r2SCAN meta-GGA predicts that monoclinic N3 Nb2 Ta1 (C2/m) has a shortest center-to-vertex distance in the Ta coordination polyhedron of 2.088 Å and a longest Ta–neighbour distance in the first coordination sphere of 2.201 Å.
DFT (PBEsol) gives monoclinic ordered Ta₀.₆Nb₀.₄C (C2/m) a shortest center-to-vertex distance in the Ta coordination polyhedron of 2.208 Å and a longest Ta–neighbour distance in the first coordination sphere of 2.226 Å.
DFT (PBE) predicts that Hf2TaNbC4 (C2/m) has a shortest center-to-vertex distance in the Ta coordination polyhedron of 2.248 Å and a longest Ta–neighbour distance in the first coordination sphere of 2.250 Å.
r2SCAN meta-GGA predicts that HfTa3C4 (C2/m) has a shortest center-to-vertex distance in the Ta coordination polyhedron of 2.226 Å and a longest Ta–neighbour distance in the first coordination sphere of 2.254 Å.